At the EAM (force field) level, Au7Cu in Fmmm, #69 shows a B_0 of 165 GPa.